compound	symmetry	case	method	remark	total magnetic moment per atom [μB per atom]
intermetallic FeCo₄Pt	P6/mmm, no. 191	+1.5% shear strain between [0001] and [11-20]	r²SCAN	-	1.80
silver thallium manganese telluride AgTlMnTe₂	F222, no. 22	at 0.5 GPa	HSE	-	0.00
intermetallic RhCo₆Pt	P4/mmm, no. 123	-4.5% biaxial strain in the (100) plane, other dimensions held	GGA-PBEsol	-	1.21
MnCu14Sn	P4/mmm	on the lattice of MnNi14Sn	HSE	-	0.29
intermetallic Mn₃Ir₄Ga	Pmmm, no. 47	-2.4% biaxial strain in the (001) plane	TASK	-	1.43
intermetallic Ni₈Zn	I4/mmm, no. 139	+2% uniaxial strain along [110]	SOGGA	-	0.41
calcium copper iron germanide CaCuFeGe₂	I-4m2, no. 119	-2.4% biaxial strain in the (001) plane	MN15-L	not the ground state	0.62
BaVO2H	P4/mmm	-	AM05	-	0.00
copper cadmium tin oxide Cu₂CdSnO₄	C2, no. 5	-	PBEsol+D3(BJ)	-	0.00
vanadium selenide V₂Se₃	R-3, no. 148	-	PBEsol+SOC	doubtful: the run may have ended in a false, metastable or unconverged electronic or spin state	0.20
Co2MnPd	P4/nmm	-	GGA-PBEsol	-	1.40
Fe3CoPd2Ni6	P4mm	+1% biaxial strain in the (110) plane	HSEsol	-	1.45